Calculated properties

[DFT-HSE06] CuHfNSe (R-3m): net magnetic moment = 0.00 μB per atom
[DFT-r2SCAN] scandium vanadium carbide Sc12V8C19 (P2/m): shear modulus = 134 GPa, Young's modulus = 326 GPa
[r²SCAN+rVV10] cesium copper tin selenide Cs2Cu2SnSe4 (Ibam): volume = 28.2 Å³ per atom
[DFT-r2SCAN] cobalt silicide Co3Si (P6_3/mmc), dilute Cu impurity: heat of solution of Cu = -0.09 eV, heat of solution of Cu at saturation = -0.09 eV, change of volume by one atom of Cu = 3.5 Å³, excess of the heat at saturation over that from the element = 0.00 eV
[DFT-r2SCAN] cesium nickel arsenide Cs4NiAs2 (R-3m): net magnetic moment = 0.00 μB per atom
[RPBE] Ba3O2Te (0 1 0) surface (Cmcm) (remark: relaxed again to a b axis 10% longer than its try's): adsorption energy of H by RPBE = 0.73 eV
[DFT-r2SCAN] R-Nb2O5: electronic permittivity by r2SCAN = 4.81
[DFT-r2SCAN] HgTi2S4 (P2/m): formation energy = -1.27 eV per atom